Computed values

Task: estimate the MACE-MPA-0 (machine-learned potential) result for ZrNbCN (P4/mmm).
Answer: formation energy -1.14 eV atom⁻¹

Task: estimate the optB88-vdW result for TaVMoRu (P4mm).
Answer: formation energy -0.26 eV atom⁻¹

Q: What does DFT-r2SCAN give for Ag4Ta2AsPO12 (P1)?
A: The formation energy is -1.80 eV atom⁻¹.

Task: estimate the MACE-MPA-0 (machine-learned potential) result for LiCuAl2O4 (R-3m) (1/1 superlattice).
Answer: formation energy -2.41 eV atom⁻¹

As measured, InAsO4 (phase not stated) has a formation enthalpy of -1.69 eV/atom (298 K).
Q: What does DFT-PBEsol give for InAsO4 (Cmcm)?
A: The formation energy is -1.45 eV atom⁻¹.

Task: estimate the DFT-HSE06 result for Zr2V2C3Si (Imm2) (remark: doubtful: it includes the strain energy of another functional's geometry).
Answer: formation energy -0.25 eV atom⁻¹

Q: What does SevenNet-0 (machine-learned potential) give for Pd2RhIn3 (P-3m1)?
A: The formation energy is -0.49 eV atom⁻¹.

Task: estimate the DFT-HSE06 result for ordered In0.5Al0.5P0.25Sb0.75 (P3m1).
Answer: formation energy -0.27 eV atom⁻¹

Task: estimate the DFT-r2SCAN result for HfAuZnIn (F-43m).
Answer: formation energy -0.20 eV atom⁻¹

Q: What does optB86b-vdW give for Sc2NiAl (Pmm2)?
A: The formation energy is -0.45 eV atom⁻¹.

Q: What does revTPSS give for ordered Sn0.5Ge0.5S0.25Se0.75 (R3m) (remark: doubtful: it relaxed to a cell whose proportions differ from the given one's by over 8%)?
A: The formation energy is -0.36 eV atom⁻¹.

Task: estimate the RPA@r²SCAN result for TiIrPdCu (F-43m).
Answer: formation energy -0.51 eV atom⁻¹

Q: What does DFT (LDA) give for Y2SiS (P4/mmm)?
A: The formation energy is -1.56 eV atom⁻¹.

Task: estimate the DFT-PBEsol result for La3AuAl3Si2 (P-62m).
Answer: formation energy -0.66 eV atom⁻¹

Q: What does DFT (LDA) give for Ca4SnAs (P4/mmm)?
A: The formation energy is -0.83 eV atom⁻¹.

Task: estimate the PET-MAD-S 1.6 (machine-learned potential) result for GaAl2BP4 (P3m1).
Answer: formation energy -0.41 eV atom⁻¹

Q: What does GAM give for SrScGa (P4/nmm) (remark: doubtful: it relaxed to a cell whose proportions differ from the given one's by over 8%)?
A: The formation energy is -0.10 eV atom⁻¹.

Task: estimate the vdW-DF-cx result for Ti2TaAu (Ama2) (remark: doubtful: it includes the strain energy of another functional's geometry).
Answer: formation energy -0.32 eV atom⁻¹

Q: What does PET-OMat-S (machine-learned potential) give for Cu2HgSnSTe2Se (Cm)?
A: The formation energy is -0.20 eV atom⁻¹.

Q: What does r²SCAN+rVV10 give for Cr3Fe3Ir2N2 (Fmmm) (remark: doubtful: the run may have ended in a false, metastable or unconverged electronic or spin state)?
A: The formation energy is -0.10 eV atom⁻¹.

Q: What does DFT-PBEsol give for LaRuZnB2 (I-4m2)?
A: The formation energy is -0.15 eV atom⁻¹.

Task: estimate the DFT-PBEsol result for IrPSe (P213).
Answer: formation energy -0.69 eV atom⁻¹

Task: estimate the MACE-MPA-0 (machine-learned potential) result for CsNbTeO6 (P312).
Answer: formation energy -1.98 eV atom⁻¹

Task: estimate the rSCAN result for LiYCu4 (F-43m).
Answer: formation energy -0.18 eV atom⁻¹

Q: What does r²SCAN+SOC give for CuAgHgGeSe3Te (P1) (remark: doubtful: it includes the strain energy of another functional's geometry)?
A: The formation energy is -0.24 eV atom⁻¹.

Task: estimate the DFT-r2SCAN result for ordered Hf0.5Ti0.5Te3 (Pm) (remark: doubtful: it includes the strain energy of another functional's geometry).
Answer: formation energy -0.63 eV atom⁻¹

Task: estimate the DFT-PBEsol result for ordered In0.5Ga2.5BN4 (R3m).
Answer: formation energy -0.36 eV atom⁻¹

Task: estimate the DFT-HSE06 result for NbW3Mo2C3 (P3m1) (remark: doubtful: it includes the strain energy of another functional's geometry).
Answer: formation energy -0.13 eV atom⁻¹

Task: estimate the DFT-r2SCAN result for SnPbAuCl7 (P1).
Answer: formation energy -0.96 eV atom⁻¹

Task: estimate the DFT-r2SCAN result for La2InN (P63/mmc).
Answer: formation energy -0.94 eV atom⁻¹

Q: What does DFT-PBEsol give for Pt2CdGa (P4/mmm)?
A: The formation energy is -0.50 eV atom⁻¹.

Task: estimate the DFT (LDA) result for CaRu2Al3 (P4/mmm).
Answer: formation energy -0.50 eV atom⁻¹